First-principles data

We ran RPBE on an ordered alloy with Be on 1 of 8 Ga sites in GaAs (F-43m) (neutral Ga7BeAs8 cell of symmetry F-43m, in tension along [111], other stresses relaxed) and found that its true tensile stress (at 1% tensile strain) is 1.02 GPa, its true tensile stress (at 2.5% tensile strain) is 2.50 GPa, its true tensile stress (at 5% tensile strain) is 4.79 GPa, its true tensile stress (at 7.5% tensile strain) is 6.83 GPa, its true tensile stress (at 10% tensile strain) is 8.51 GPa and its true tensile stress (at 12.5% tensile strain) is 9.32 GPa.

When a silicon interstitial in 4H-carborundum (in its lowest form at each charge) is calculated with hybrid DFT (HSE06) (remark: not checked against measurements), the change in formation energy at a hydrostatic volume change of -1.5% (charge +2, Fermi level at the valence band top) is 253 meV, the change in formation energy at a hydrostatic volume change of +1.5% (charge +2, Fermi level at the valence band top) is -246 meV, the change in formation energy at -2% biaxial strain in the (001) plane (charge +2, Fermi level at the valence band top) is 596 meV, the change in formation energy at +2% biaxial strain in the (001) plane (charge +2, Fermi level at the valence band top) is -268 meV, the change in formation energy at -1% strain under uniaxial stress along [100] in the most favourable orientation (charge +2, Fermi level at the valence band top) is 220 meV and the change in formation energy at +1% strain under uniaxial stress along [100] in the most favourable orientation (charge +2, Fermi level at the valence band top) is -17 meV.